Crystal	Space group	Case	Theory	DOS within ~0.4 eV of E_F [states/eV per atom]
HfN	P63/mmc	-	PBEsol	0.245
ordered LaP0.8Sb0.2	C2/m	neutral lanthanum vacancy (V_La) (next to 6 P), 30-atom supercell	HSE06	0.428